First-principles data

* Cu$_4$Pt$_3$ (001) surface (space group #12), 12.2 Å thick: r²SCAN+SOC work function 4.80 eV
* CoGe$_4$Pd (space group #166), neutral H at an interstitial site (H$_\text{i}$), periodic cell with 24 atoms: HSE06 density of states within about 0.4 eV of the Fermi level 0.256 states/eV per atom
* Fe2Co3 (space group P3m1), Al substituting for Fe (site 1 of 4), 6.25% Al: PBEsol (remark: doubtful) density of states within about 0.4 eV of the Fermi level 1.311 states/eV per atom, spin polarisation near the Fermi level -8.90 %, net spin moment of the cell 43.16 μB, largest spin moment on one atom 2.128 μB
* Sn2Se3 (space group R-3c), (0001) surface, 9.7 Å film: r2SCAN mean distance to the nearest neighbour 2.743 Å, distance between the film's outermost nuclei 8.452 Å, shortest distance between two atoms 2.694 Å
* ClO$_2$SbSr (100) surface (space group #63), 8.5 Å thick: HSE06 calculated band gap 2.80 eV
* Zr3S2Se4 (space group P3m1), Sb substituting for Se (site 4 of 4), 1 in 16: r²SCAN+rVV10 (remark: doubtful: the moment doesn't fit the electron count, so bands are partly filled on this k-mesh) calculated gap between filled and empty levels 0.000 eV
* L12 GeNi$_3$ (311) surface, 5.3 Å thick: HSE06 work function 4.51 eV
* Co$_8$NbTi$_3$ (space group #8), Ta substitutional on Ti (Ta$_\text{Ti}$) (next to 12 Co and 4 Ti), site fraction 1/9: r²SCAN+SOC (remark: doubtful: it includes the strain energy of another functional's geometry) substitution energy 0.27 eV